First-principles data

Fe4Ge4U3 in #71 | DFT (r2SCAN) | V/N 17.7 A^3/atom